First-principles data

TiI4 on the Al-terminated (110) surface of Al3Ti precovered with 17.1 H/nm², 1.4 nm² surface supercell by rev-vdW-DF2 (remark: the surface itself rearranges; the layer rearranges into a higher form than its reference, and a lower one may exist; an adsorbed state may be short-lived; it may split as it lands; the search may have missed a lower arrangement of the layer) → d_min(Ti–Al), adsorbate Ti to surface Al 2.65 Å, d_min(I–Al), adsorbate I to surface Al 2.67 Å, longest titanium-iodine bond length in the adsorbate 2.97 Å